Computed values

When Pb substituting for Cd in Cu2CdSnTe4 (I-42m) (1 in 4) is calculated with DFT-PBEsol (remark: doubtful), the net magnetic moment of the simulation cell (spin only) is 0.199 μ_B and the maximum atom-resolved spin moment is 0.018 μ_B.
When a neutral v_{Ge} center (site 2 of 7) in Ge7Si (#6) (32-atom cell) is calculated with revTPSS (remark: doubtful: the moment doesn't fit the electron count, so bands are partly filled on this k-mesh), the net magnetic moment of the simulation cell (spin only) is 0.518 μ_B and the maximum atom-resolved spin moment is 0.118 μ_B.
When a Sb_{S} center (site 1 of 2) in ScUS3 (#63) (16.7% Sb) is calculated with DFT-HSE06, the net magnetic moment of the simulation cell (spin only) is 4.782 μ_B and the maximum atom-resolved spin moment is 2.288 μ_B.
We ran DFT-r2SCAN on an O_{F} center (site 2 of 5) in CsBC2F8 (#11) (1 in 16) and found that its net magnetic moment of the simulation cell (spin only) is 1 μ_B and its maximum atom-resolved spin moment is 0.319 μ_B.
We ran DFT-HSE06 on a neutral v_{Pt} center (site 3 of 4) in Pt9MnZr2 (#123) (24-atom cell) and found that its net magnetic moment of the simulation cell (spin only) is 10.28 μ_B and its maximum atom-resolved spin moment is 4.456 μ_B.
When a Na_{Pt} center in 1T-PtS2 (#164) (1 in 9) is calculated with DFT (LDA) (remark: doubtful), the net magnetic moment of the simulation cell (spin only) is 0.481 μ_B and the maximum atom-resolved spin moment is 0.063 μ_B.
We ran r²SCAN+rVV10 on Sb substituting for Se in SrGa2Se2Te2 (Cccm) (1 in 8) and found that its net magnetic moment of the simulation cell (spin only) is 1 μ_B and its maximum atom-resolved spin moment is 0.316 μ_B.
We ran DFT (LDA) on Na substituting for Cd in CdSiP2 (I-42d) (1 in 8) (remark: doubtful: the moment doesn't fit the electron count, so bands are partly filled on this k-mesh) and found that its net magnetic moment of the simulation cell (spin only) is 0.655 μ_B and its maximum atom-resolved spin moment is 0.055 μ_B.